PBEsol predicts that sulfur substituting for tellurium (site 2 of 2) in Ba4SeTe3 (Pmmm) (1 of 12 replaced) has a ΔE_sub of -0.59 eV.
HSE06 predicts that cadmium substituting for indium in Y2Sc3InN6 (P4mm) (1 of 4 replaced) (remark: doubtful: it includes the strain energy of another functional's geometry) has a ΔE_sub of 1.80 eV.
PBEsol gives germanium substituting for tellurium in zincblende magnesium telluride (1 of 16 replaced) a ΔE_sub of 3.93 eV.
SCAN gives indium substituting for magnesium in MgGa (Cmcm) (1 of 12 replaced) (remark: doubtful: it includes the strain energy of another functional's geometry) a ΔE_sub of 0.47 eV.
r²SCAN gives oxygen substituting for nitrogen (site 2 of 4) in SnSi2N4 (Cc) (1 of 16 replaced) a ΔE_sub of -1.12 eV.
HSE06 predicts that B substituting for Ga in In2GaAlSb4 (P-4m2) (1 in 4) (remark: doubtful: it includes the strain energy of another functional's geometry) has a ΔE_sub of 2.26 eV.
PBEsol predicts that lead substituting for silicon (next to 2 Ge and 2 Si) in Si2GeSn (I212121) (1 of 16 replaced) has a ΔE_sub of 0.73 eV.
r²SCAN+SOC predicts that gallium substituting for zinc (site 2 of 4) in Hg2Zn2S3Te (Pm) (1 of 8 replaced) has a ΔE_sub of 0.96 eV.
LDA predicts that potassium substituting for rubidium in Rb2LiAlH6 (Fm-3m) (1 of 8 replaced) has a ΔE_sub of -0.08 eV.
r²SCAN gives zinc substituting for copper in PdCu4In (F-43m) (1 of 16 replaced) a ΔE_sub of -0.33 eV.
LDA predicts that rhodium substituting for zirconium in zirconium germanate (I41/a) (1 of 8 replaced) (remark: doubtful: it includes the strain energy of another functional's geometry) has a ΔE_sub of 11.31 eV.
PBEsol gives lutetium substituting for barium in Ba2LaNbO6 (C2/m) (1 of 6 replaced) a ΔE_sub of 0.89 eV.
r²SCAN+rVV10 gives W substituting for Hf in HfFe4Al (F-43m) (1 in 4) a ΔE_sub of 1.27 eV.
PBEsol predicts that chromium substituting for tantalum in thoreaulite (Ta2SnO6) (1 of 8 replaced) has a ΔE_sub of 4.71 eV.
r²SCAN+rVV10 gives aluminum substituting for indium (site 1 of 8) in In4P3Sb (P1) (1 of 16 replaced) (remark: doubtful: it includes the strain energy of another functional's geometry) a ΔE_sub of -0.40 eV.
SevenNet-l3i5+D3(BJ) (machine-learned potential) gives nitrogen substituting for sulfur (site 1 of 3) in In5Ga3Se5S3 (P3m1) (1 of 9 replaced) a ΔE_sub of 2.42 eV.
MACE-MPA-0+D3(BJ) (machine-learned potential) predicts that Cl substituting for Br in Ba3InSe4Br (Fmmm) (1 in 4) has a ΔE_sub of -0.38 eV.
vdW-DF3-opt1 gives hafnium substituting for tantalum in TaNbCo3Cu (R3m) (1 of 4 replaced) (remark: doubtful: it includes the strain energy of another functional's geometry) a ΔE_sub of -0.54 eV.
SevenNet-l3i5+D3(BJ) (machine-learned potential) predicts that fluorine substituting for oxygen in GaAlO2 (R-3m) (1 of 14 replaced) has a ΔE_sub of 0.00 eV.
PBEsol predicts that S substituting for O in PbO2 (Pnnm) (1 in 16) has a ΔE_sub of 2.16 eV.
HSE06 predicts that lead substituting for indium (site 1 of 3) in La2RhIn8 (Cmmm) (1 of 24 replaced) has a ΔE_sub of 0.03 eV.
r²SCAN+SOC predicts that arsenic substituting for sulfur in Cs2WSBr5 (I4mm) (1 of 4 replaced) (remark: doubtful: it includes the strain energy of another functional's geometry) has a ΔE_sub of 1.57 eV.
PET-OMat-S (machine-learned potential) gives lead substituting for gallium in α-silver gallium oxide (1 of 13 replaced) a ΔE_sub of 3.35 eV.
PBEsol gives antimony substituting for germanium (4-fold site) in Ti2IrGe2 (C2/m) (1 of 12 replaced) a ΔE_sub of 1.20 eV.